* IGZO in #10, Hᵢ-Vac(In) associate, Ga and Zn ordered in rows, charge -1, spin 1/2, on the In site with 6 O at a mean 2.19 Å, about Cs symmetry, nucleus: Ga with 5 O at 1.87 to 2.17 Å, 4.8 Å from the atom with the most spin, mean of 2 alike: PBEsol on HSE06 geometries C_Q(⁶⁹Ga) 7.52 MHz, spin-up minus spin-down electron count in the atom's Voronoi cell -0.001 electrons
* bare monoclinic HfO2(001), surface Hf atom (bonded to 6 O; 0.9 Å below the adsorbate-free surface's top heavy atom) beside reacted H2S (split into SH (on Hf) and H (on O)), coverage 0.95 per nm²: r²SCAN ΔSCF on r²SCAN+rVV10 geometries (remark: its lab check passed, but had no case like this; the surface is metastable, as it has a lower form; other products may be lower; less sure for a transition metal in a compound) Hf 4f7/2 chemical shift referenced to the substrate's own Hf 4f7/2 line 0.05 eV, initial-state contribution to the Hf 4f7/2 core-level shift relative to the substrate peak -0.15 eV, final-state relaxation term in BE(Hf 4f7/2) − BE(substrate Hf 4f7/2) 0.20 eV
* amorphous ternary oxide containing gallium and zinc in a mole ratio of 1 to 1, Ga atom (bonded to 4 O at 1.78 to 1.90 Å), defect-free, quenched sample 1: LAK on r²SCAN geometries (remark: such values missed their lab check; a learned potential made the glass) ⁷¹Ga NMR quadrupolar coupling parameter C_Q -22.7 MHz
* quartz (silica) in #154, Vac(Si)-F(O) associate, charge +1, C1 symmetry, atom: the defect's O, with 1 O and 1 Si as neighbours: r2SCAN (remark: further local modes may be missing) O–O–Si bond angle 111 °
* PO(a) → O(a) + P(a) dissociation step on the Si-terminated NiSi₂(111) facet: harmonic transition-state theory on r²SCAN+rVV10//rev-vdW-DF2 (remark: the same calculation in rev-vdW-DF2 missed its lab check on barriers) log10 k_f(200 °C) in s⁻¹ 3.6, log10 k_f(300 °C) in s⁻¹ 5.3, log10 k_f(400 °C) in s⁻¹ 6.5, log10(k_rev/s⁻¹) at 300 °C, per site at unit coverages 6.9
* ordered In₀.₇₅Al₀.₂₅As in #215, Zr(Al) defect, an ordered alloy: r²SCAN+rVV10 with HSE06 band edges + a hydrogenic model with r²SCAN's band mass (remark: spin-orbit coupling matters here, and is left out; less sure for a partly filled d or f shell; this method missed its lab check) trap level E_t − E_v (1+/0) 1.03 eV, trap depth E_c − E_t (1+/0) 0.01 eV
* SiHN(CH3)2 adsorbed on Co/Si-terminated CoSi2(110): rev-vdW-DF2 nearest surface Co distance from adsorbate Si 2.23 Å, minimum Si-Si bond length between adsorbate and surface 2.53 Å, C–N bond length in the adsorbate 1.46 Å, N–Si bond length in the adsorbate 1.72 Å, Si–H bond length in the adsorbate 1.49 Å
* dissociation step AlH(N(CH₃)₂)(ad) → AlH(ad) + N(CH₃)₂(ad) on the Mo(110) slab: harmonic transition-state theory on rev-vdW-DF2 (remark: this method missed its lab check on barriers; the barrier may be far too high, as the path may not begin at the reactant's lowest pose) log10(k_rev/s⁻¹) at 300 °C, per site at unit coverages 7.1
* silicon-I, Pt(Si) defect, charge +1, spin 1/2, about C3v symmetry, nucleus: Pt with 4 Si at 2.36 to 2.37 Å, part of the defect, 2.37 Å from the atom with the most spin: DD-PBE0 on HSE06 geometries (remark: transition-metal guests' couplings missed their lab check; the orbital term is left out, and may be large) b(¹⁹⁵Pt) (A_∥ = a_iso + 2b) 254 MHz
* 3C-silicon carbide, Ga(C) defect, charge -1, no free-carrier scattering, 1e20 defects/cm³, 300 K, relaxation-time approximation: HSE06 (partly with r²SCAN force constants) + T-matrix and Boltzmann transport (remark: the same calculation in r2SCAN missed its lab check on dopants that give free carriers; the defect's scattering is probably a little low; may not be converged in the phonon mesh) cut-off frequency below which phonon modes account for 50% of the lattice heat conduction 2.0 THz, phonon MFP at 50% thermal conductivity accumulation 2700 nm
* β-Si3N4(0001) with 6.0 NH2 and 6.0 NH per nm², etch step (*N)2(*NH)Si(NH2) + HCl(g) + H2O(g) → (*N)2(*NH)SiCl + H2O(g) + NH3(g) (HCl replacing NH2, with H2O as the proton's relay), 1.50 nm² cell: r²SCAN+rVV10 (remark: the saddle covers only a later part of the step) ν_imag of the transition state (lower bound) 171 cm⁻¹
* conversion of adsorbed CH₃C(CH)CH₂ and adsorbed oxygen into adsorbed CH₃C(CH)CH and adsorbed OH on W(110): non-spin-polarized r²SCAN+rVV10//rev-vdW-DF2 in VASP (remark: the same calculation in rev-vdW-DF2 missed its lab check; these minima needn't be the lowest) E_a (forward, from the last local minimum before the TS) 0.999 eV, E_a,rev from the local minimum directly following the TS 0.385 eV
* ZrO₂ in the polar orthorhombic Pca2_1 structure doped with Ge at 3.12% of cation sites and containing uncompensated O vacancies at 3.12% of O sites, stress-free, one quasi-random Zr31GeO62 cell, single domain, axis 1 the long one and 3 along the polarization as counted from fluorite: HSE06 (remark: not checked against measurements) piezoelectric tensor component e33 -1.34 C/m2, piezoelectric tensor component e31 -1.90 C/m2, piezoelectric tensor component e32 -1.89 C/m2, piezoelectric tensor component e15 -0.29 C/m2, piezoelectric tensor component e24 0.63 C/m2
* nitrogen substituting for oxygen in amorphous indium zinc oxide with In:Zn = 1:1, at an O site originally bonded to Zn at 1.87 Å, Zn at 1.95 Å, In at 2.03 Å, Fermi level at the conduction band minimum, against ½N2 and ½O2: r2SCAN (remark: a learned potential made the glass; not checked against measurements, and a related check on crystals missed; a single hole may be bound too weakly; one site in one model) defect formation energy E^f[X^q] for q = 0 4.29 eV
* gas-phase reaction F2 → 2 F: ωB97M-V//PBE0-D3(BJ) (remark: not checked against measurements) ΔH_r(T = 298 K) 150.1 kJ mol⁻¹
* fluorinated β-Ga2O3(010), with 2.9 terminal F and 8.7 bridging F per nm², etch step *GaF3 + HCl(g) → *GaF3-Cl + H (on 1 O) (HCl splitting its H-Cl bond), 1.37 nm² cell: r²SCAN+rVV10 (remark: the surface is metastable, as it has a lower form; charges from the smooth valence density) net atomic charge of the reacting O in the TS from Bader analysis -1.27 e, net atomic charge of the reacting Ga in the TS from Bader analysis 2.01 e, net atomic charge of the reacting Cl in the TS from Bader analysis -0.52 e, net atomic charge of the reacting H in the TS from Bader analysis 0.52 e